Computed values

underdense amorphous InGaZnO₄ of density 4.75 g/cm³, O atom (bonded to 1 In and 2 Ga; 2.28 Å from the defect) at an O vacancy holding one H (charge +1; as H on metal; the missing O was bonded to 2 In and 1 Ga; nearest metals Ga at 1.8 Å, In at 2.3 Å, In at 2.4 Å, Ga at 3.3 Å and Zn at 3.4 Å) / r2SCAN (remark: such values missed their lab check; a learned potential made the glass) / quadrupole coupling C_Q of ¹⁷O 6.47 MHz / field-gradient asymmetry η 0.42